Computed values

a single Mg adatom at a close-packed step of Mo(110) by PBEsol (remark: the same calculation in r2SCAN+rVV10 missed its lab check on metal adatoms) → adsorption energy at the step's foot, from the free atom (negative if bound) -2.776 eV